First-principles data

With DFT-HSE06, we obtain for a defect pair of oxygen substituting for nitrogen and oxygen substituting for nitrogen in hexagonal boron nitride (at the measured lattice, charge -1, spin 1/2, about C1 symmetry, nucleus: B with 3 N at 1.44 to 1.45 Å, 2.3 Å from the atom with the most spin) a nuclear quadrupole coupling constant of ¹¹B of 3.69 MHz, a nuclear quadrupole coupling asymmetry η of 0.09, an atomic spin population (Voronoi partitioning) of 0.024 electrons, a spin-up minus spin-down s occupation in the atom's PAW sphere of 0.002 electrons and a p-orbital spin population in the atom's PAW sphere of 0.013 electrons.